Computed values

Within DFT-r2SCAN, cubic Be₄N₂Se in Fd3̄m is found to have an average volume per atom of 9.1 A^3/atom.
Within DFT-r2SCAN, L21 Co₂ZnGe is found to have an average volume per atom of 11.5 A^3/atom.
triclinic ScIn₃O₃ in P1 was studied in DFT-r2SCAN, where its average volume per atom equals 16.7 A^3/atom.
Within DFT-r2SCAN, SrZr3CS5 in Pbam is found to have an average volume per atom of 20.6 A^3/atom.